DFT results

- fluorinated rutile SnO2(110), with 9.3 F per nm², reaction Sn* + 4 F* + HCl(g) → Sn vacancy + SnF3Cl(g) + HF(g) at a top Sn atom (originally bonded to 5 O and 1 F), 1.29 nm² cell: r2SCAN+rVV10 (remark: this method missed its lab check on which materials etch; sensitive to the slab's thickness) overall reaction energy per atom removed 5.54 eV
- otherwise hydrogen-terminated Si(111) surface, band of the Si-H stretch of SiH bonded to two Cl and Si (one mode per cell) at the reacting site after the step SiH2Cl2(g) → SiHCl2* + H* (at two neighbouring top atoms (bare Si and bare Si)), 1.2 nm² cell: PBEsol (remark: not checked against measurements; the product may have lower forms) infrared intensity (per cell, field normal to the surface) 3.1 km/mol
- dried a-SiO2 with strained, exposed Si sites and 1.4 free OH/nm², SiH4 adsorbed, 1.45 nm² cell: transition-state theory on ωB97M-V//r2SCAN+rVV10 (remark: not checked against measurements; one patch of a glass that a learned potential made; the slab has a lower form) Arrhenius activation energy of molecular desorption (250 °C) 0.23 eV, log10 of the rate constant of molecular desorption in s⁻¹ (150 °C) 11.2, log10 of the rate constant of molecular desorption in s⁻¹ (250 °C) 11.7, log10 of the rate constant of molecular desorption in s⁻¹ (350 °C) 12.1, log10 of the rate constant of molecular desorption in s⁻¹ (450 °C) 12.3
- hydrogenated amorphous silicon nitride (a-SiN:H, 20 at.% H, Si44N62H26 supercell), reaction Si-H + HBr → Si-Br + H2 of one molecule with one Si-H bond, at one 1.48 Å bond picked for a low transition state, with the attacked Si bonded to H at 1.48, N at 1.74, N at 1.75 and N at 1.78 Å, and the leaving H to 1 Si: transition-state theory on r2SCAN+rVV10 (remark: not checked against measurements; the glass is a bond-switching model; may be several orders of magnitude too high; no tunnelling or back reaction) log10 of the rate constant in s⁻¹ (once the molecule is beside the bond, 25 °C) -12.6, log10 of the rate per bond in s⁻¹ (in equilibrium with the gas at 1 bar, 25 °C) -12.6
- oxygen interstitial defect in amorphous In-Ga-Zn oxide of metal composition In:Ga:Zn = 1:3:6, at a site where it rests at charge 0 as a peroxide ion, with O bonded to Ga at 1.92 Å, Zn at 2.13 Å, Zn at 2.19 Å, and O bonded to Zn at 2.08 Å, Ga at 2.08 Å: r2SCAN (remark: a learned potential made the glass; not checked against measurements, and a related check on crystals missed; a single hole may be bound too weakly; one site in one model; includes a lasting rearrangement of the glass; a lower form of another sort isn't counted; the holes would rather be in the valence band) effective correlation energy U -0.61 eV
- InGaZnO4 (amorphous, low density, 5.53 g/cm³), In atom (with a share of the trapped electrons; neighbours O at 2.06, 2.11 and 2.14 Å; nearest metal In at 2.87 Å; 2.76 Å from the defect) at an O vacancy (charge 0; the missing O was bonded to 3 In and 1 Ga; nearest metals In at 2.2 Å, Ga at 2.2 Å, In at 2.4 Å, In at 2.8 Å and In at 3.0 Å): HSE06 ΔSCF on r2SCAN geometries (remark: not checked against measurements; a learned potential made the glass) core-level In 3d binding-energy shift (relative to its element's mean in the defect-free film) 0.03 eV
- reaction ZnCl(OCH2CF3)(g) + e⁻ → ZnCl⁻(g) + OCH2CF3(g): ωB97M-V//ωB97X-D3(BJ) (remark: not checked against measurements) thermochemical threshold energy at 0 K 1.56 eV
- GaAs:Sn (F-43m, N_Sn = 3.4×10²⁰ cm⁻³, 1.56% of Ga sites), periodic array of neutral dopants, at the undoped r2SCAN lattice, no spin-orbit coupling: LAK on r2SCAN geometries (remark: not checked against measurements) number of free electrons per dopant 1
- gaseous SO2F, name: fluorodioxosulfur: binary-encounter-Bethe (BEB) theory on Hartree-Fock orbitals with an ωB97M-V threshold (remark: not checked against measurements) electron-impact ionization rate coefficient (Maxwellian electrons, kT = 2 eV) 2.1e-17 m³/s, electron-impact ionization rate coefficient (Maxwellian electrons, kT = 3 eV) 2.9e-16 m³/s, electron-impact ionization rate coefficient (Maxwellian electrons, kT = 5 eV) 3e-15 m³/s, electron-impact ionization rate coefficient (Maxwellian electrons, kT = 10 eV) 2.3e-14 m³/s
- Mo adatom on pseudomorphic 2 ML Pt/Ir(111): transition-state theory on PBEsol with r2SCAN+rVV10's prefactor (remark: not checked against measurements; functionals disagree on its spin; the added element's arrangement is assumed) rate per path of hopping in the easiest direction (25 °C) 7.7e+08 s⁻¹, rate per path of hopping in the easiest direction (100 °C) 4e+09 s⁻¹, rate per path of hopping in the easiest direction (250 °C) 2.5e+10 s⁻¹, rate per path of hopping in the easiest direction (400 °C) 7.1e+10 s⁻¹
- CH3NHC* ⟶ CH3NC* + H* at the Ni-terminated (100) facet of δ-phase Ni2Si (lattice constants b < a < c): harmonic transition-state theory on r2SCAN+rVV10//rev-vdW-DF2 (remark: the same calculation in rev-vdW-DF2 missed its lab check on barriers) log10 of the forward rate constant in s⁻¹ (200 °C) 3.3, log10 of the forward rate constant in s⁻¹ (300 °C) 5.2, log10 of the forward rate constant in s⁻¹ (400 °C) 6.6, log10 of the backward rate constant in s⁻¹ (300 °C, per site at unit coverages) 0.9
- P21/c HfO2 with 3.12% of the cations replaced by Si and 3.12% by Ti, stress-free, one quasi-random Hf30SiTiO64 cell: r2SCAN+rVV10 mean static permittivity (at fixed strain) 17.9, lowest principal static permittivity (at fixed strain) 14.8, middle principal static permittivity (at fixed strain) 18.3, highest principal static permittivity (at fixed strain) 20.6
- [Cu(NH3)4(H2O)2]2+ cation in aqueous media, octahedral, doublet: ωB97M-V/SMD//B3LYP-D4 with no outer waters Wiberg bond order from Cu to ammonia 0.23, Wiberg bond order from Cu to water 0.05
- slab model of the monoclinic ZrO2 (100) surface (P21/c, free-standing, 6 cation layers), with 2 HCl taken up on each face per 28 Å² cell: one-shot HSE06 on r2SCAN+rVV10 orbitals and geometries (remark: this method missed its lab check; sensitive to the arrangement of H; the k-mesh can miss a band edge) ionisation energy (from the bulk band edge, mean of both faces) 9.38 eV
- clean TiN (100) facet, full inhibitor layer of butylamine (bound by BuNH2 → C4H10N* + ½ H2), 1.78 nm² cell, 5.6 molecules per nm²: r2SCAN+rVV10 (remark: this method missed its lab check on layers' densities and losses) mean reaction energy per molecule -0.99 eV, reaction energy of putting back the most weakly held molecule -1.20 eV
- zinc-blende InP in F-43m, Au on In's site, net spin 1 μB at charge -1 and 0 μB at charge -2: DD-r2SCAN mass-weighted displacement ΔQ between the charge states (-1/-2) 2.58 amu^½ Å, largest displacement of an atom between the charge states (-1/-2) 0.08 Å